| formula | symmetry | system | method | remark | result |
|---|---|---|---|---|---|
| Ga4GeSb2Te | I-42m | Sb on Ge's site, in the growth that favours it most | r²SCAN+rVV10 with HSE06 band edges | - | defect formation energy ΔH_D,q (q = +1, E_F = E_V) -0.01 eV; defect formation energy ΔH_D,q (q = 0, E_F = E_V) 0.89 eV |
| HfTiO4 | I41/a | Al on Ti's site | r²SCAN with HSE06 band edges | - | number of singly occupied orbitals in the +1 charge state 0.00; number of singly occupied orbitals in the 0 charge state 1; number of singly occupied orbitals in the -1 charge state 0.00 |
| KSb4F13 | I-4 | (110) surface, ending in half a plane of K over F, from the bulk band edges | r2SCAN | - | electron affinity (EA) 2.31 eV |
| α-molybdenum(VI) oxide | Pnma, orthorhombic | lithium in an interstitial position | HSE06 | further charges may be stable | E(+/0) - E_VBM 3.18 eV; E_CBM - E(+/0) 0.36 eV |
| zirconium dioxide | Pca21, orthorhombic | arsenic incorporated on the oxygen sublattice, Wyck. 4a, frac. coords. 0.13 0.43 0.36, most defect-favoring growth limit | r²SCAN with HSE06 band edges | further charges may be stable | ΔH_f (E_F = E_VBM + E_g/2) 4.56 eV |
| gadolinium titanate(110) | Fd-3m, cubic | terminated by a half layer of GdTi, with 2 O beneath | r2SCAN | - | outward displacement of the outermost Ti atoms relative to the slab centre -0.17 Å; outward displacement of the outermost Gd atoms relative to the slab centre -0.08 Å |
| ordered Cd0.5Zn0.5Te | I-42d, tetragonal | lithium incorporated on the zinc sublattice, growth conditions giving the lowest defect formation energy | r²SCAN+rVV10 with HSE06 band edges | - | defect formation energy ΔH_D,q (q = +1, E_F = E_V) 1.38 eV; defect formation energy ΔH_D,q (q = 0, E_F = E_V) 0.92 eV; defect formation energy ΔH_D,q (q = -1, E_F = E_V) 0.97 eV |
| ordered AgGaTe1.5Se0.5 | C2, monoclinic | iron incorporated on the gallium sublattice | r²SCAN+rVV10 with HSE06 band edges | - | no-phonon line energy for hole trapping by the defect in charge state -1 0.71 eV; reorganization energy for hole capture by the q = -1 defect 0.06 eV; peak emission energy E_em for hole capture at charge -1 (if radiative) 0.65 eV; PL band width W(300 K) for hole capture by the -1 state 0.13 eV |